| Crystal | Case | Functional | Remark | ⁶⁹Ga principal hyperfine coupling constant (smallest in magnitude) [MHz] | Middle principal value of A(⁶⁹Ga) by magnitude [MHz] | ⁶⁹Ga A-tensor eigenvalue of largest magnitude [MHz] |
|---|---|---|---|---|---|---|
| wurtzite gallium(III) nitride | P substituting for N paired with Mn substituting for Ga (PN–MnGa), charge 0, spin 2, about C3v symmetry, nucleus: Ga with 4 N at 1.94 to 2.01 Å, 4.65 Å from the atom with the most spin | HSE06 hybrid DFT | the isotropic part lacks core polarization | 3.95 | 3.95 | 4.86 |